DFT results

Q: What does r2SCAN on HSE06 geometries give for K in an interstitial position complexed with substitutional Ge on the Si site in α-quartz silica (space group #154) (charge 0, spin 1/2, about C1 symmetry, nucleus: O with 1 Si at 1.59 Å and 1 Ge at 1.84 Å, 1.84 Å from the atom with the most spin) (remark: this charge is never the stable one)?
A: The ¹⁷O quadrupole coupling constant is -4.12 MHz and the local spin population from Voronoi analysis is 0.172 electrons.

Task: estimate the rev-vdW-DF2 result for atomic C adsorbed on Al-terminated γ-TiAl(110) precovered with 15.3 Al per nm² (lateral cell area: 1.37 nm²).
Answer: shortest C–Al bond length between adsorbate and surface 2.01 Å and shortest C–Ti bond length between adsorbate and surface 2.17 Å

Q: What does r²SCAN give for V_P near the Al2O3/InP(001) interface with In termination (1.9 Å into the InP from interface 2, the lower cation-terminated (001) face of InP against Al2O3, at a site bonded to 4 In) (remark: one site in one model; the same calculation in HSE06 missed its lab check)?
A: The U_eff = E(q+1) + E(q−1) − 2E(q) at q = -2 is 0.03 eV.

Q: What does PBEsol ΔSCF on r2SCAN geometries give for N on O's site next to Nb on Zr's site in monoclinic ZrO2 (space group P21/c) (charge 0, on the O site with 4 Zr at 2.15 to 2.27 Å, atom: N with 1 Nb at 1.95 Å and 3 Zr at 2.20 to 2.32 Å, part of the defect) (remark: such values missed their lab check)?
A: The N 1s core-level binding energy shift relative to substitutional N on the O site in charge state -1 is 0.61 eV.

Task: estimate the HISS result for near-interface oxygen vacancy in a-La2O3/a-SiO2 (with the Fermi level at the a-La2O3 VBM and O2 molecules as reference state, 1.6 Å into a-SiO2 from interface 1, 2 silicon neighbors) (remark: one site in one model; the defect moves or rebonds away from this site; not converged with the cell's size; not checked against measurements).
Answer: formation energy of the defect with charge q = +2 -0.10 eV

Q: What does optB88-vdW//rev-vdW-DF2 give for HCOOH* dissociating to HCO* + OH* on Rh(211) carrying 1.7 preadsorbed (Cp) per square nanometre (lateral cell area: 1.78 nm²) (remark: the same calculation in rev-vdW-DF2 missed its lab check on clean surfaces' barriers; the search may have missed a lower arrangement of the layer; any barrier to entering the layer is left out)?
A: The ETS relative to the gas-phase reactant is -0.42 eV.

Q: What does HSE give for Hf at the Si site near the interface of orthorhombic Hf0.5Zr0.5O2(100) on a-SiO2 (interface 2, depth 1.2 Å into a-SiO2, 4 oxygen neighbors) (remark: one site in one model; its rebonding leaves an atom further out short of a bond; involves a charge at which the stack's own anions bond to each other; this method missed its lab check; includes rebonding)?
A: The mass-weighted distortion ΔQ (+2/0) is 12.0 amu^½ Å.

Task: estimate the DD-RSH-CAM result for substitutional Au on the Al site in In3AlAs4 (space group #215) (chemically ordered alloy) (remark: may be too deep; a lower state may be missing; unreliable, as a larger cell changes the relaxation energy greatly).
Answer: reorganization energy for electron capture by the q = 0 defect 0.14 eV and average phonon energy for electron capture in charge state 0 18 meV

Task: estimate the r2SCAN molecular dynamics result for the recoil ejection of F from the surface of aminated monoclinic HfO2(001), with 3.8 bridging NH2 and 3.8 bridging OH per nm², then modified (added HF: 0.9 per nm²) (T = 0 K, cell area A = 1.06 nm², outward recoil ⊥ surface, F bound to 2 substrate Hf atoms, height −1.60 Å relative to the topmost atom) (remark: not checked against measurements; the fragment may still share charge with the slab where its flight was stopped).
Answer: estimated outward kinetic energy of the ejected F atom after a recoil of 10.18 eV 0.47 eV

Task: estimate the harmonic transition-state theory on RPBE//rev-vdW-DF2 result for the reaction cyclo[CH(SiI2)CHCHCHCH]* → (Cp)* + SiI2* on Si/Ti-terminated Ti5Si3(0001) (remark: the surface itself rearranges; the program warned about an electronic state).
Answer: log10 k_fwd (s⁻¹) at 200 °C 3.0, log10 k_fwd (s⁻¹) at 300 °C 4.7 and log10 k_fwd (s⁻¹) at 400 °C 6.0

Task: estimate the DD-RSH-CAM result for substitutional Y on the Zn site in zincblende zinc sulfide (space group #216) (remark: a charge may not be stable; this method missed its lab check).
Answer: minimum stable charge q_min -1 e

Q: What does HSE06 ΔSCF on r2SCAN+rVV10 geometries give for a surface Si atom (bonded to O and 2 Si, and to O of the adsorbate; 1.4 Å below the adsorbate-free surface's top heavy atom) beside reacted HCHO (inserted into a surface Si-Si bond) on OH/H-terminated Si(100)-(2×1) (one of each per dimer, all OH on the same side of the dimer row) (at a coverage of 0.85/nm²) (remark: the surface is metastable, as it has a lower form; other products may be lower)?
A: The binding energy Eb of the silicon 2p3/2 level with respect to the vacuum level of the surface without adsorbates (calibrated to one measured line) is 105.34 eV and the binding energy offset of the silicon 2p3/2 photoemission peak from the substrate's own peak is 1.66 eV.

Q: What does RPBE on rescaled rev-vdW-DF2 geometries give for Ir filling a single Rh vacancy 3.3 Å beneath the MnP-type RhSi(011) surface with Si termination (lattice parameters b < a < c) (remark: the same calculation in rev-vdW-DF2 missed its lab check on pure metals)?
A: The Ir_Rh defect formation energy with chemical potentials from solid Ir and solid Rh is 0.23 eV.

Q: What does rev-vdW-DF2 give for a 1T-PtSe2-monolayer-supported Sn4 cluster (lowest-energy isomer identified, without surface reaction) (remark: the same calculation in r2SCAN+rVV10 missed its lab check; the program warned about an electronic state)?
A: The mean adsorption energy per atom relative to free atoms (positive = exothermic) is 2.65 eV.

Q: What does optB88-vdW//rev-vdW-DF2 give for the reaction IrCp(CO)2* → Ir(cyclo[CCHCHCHCH])(CO)2* + H* on Ir(111) precovered with 5.6 CO per nm² (lateral cell area: 1.61 nm²) (remark: the same calculation in rev-vdW-DF2 missed its lab check on clean surfaces' barriers; an adsorbate's ring lies on the surface, and has nearly left its metal)?
A: The forward activation barrier from the adsorbed reactant is 0.75 eV.

Task: estimate the DD-r2SCAN result for Zn on Hf's site in HfZrO4 (space group Pc) (net spin 1 μB at charge -1 and 0 μB at charge -2) (remark: one charge is never the lowest (negative U); such values missed their lab check).
Answer: Eem for electron capture at q = -1 (vertical, if radiative) 3.41 eV and vertical photoionization energy for electron emission from charge state -2 6.05 eV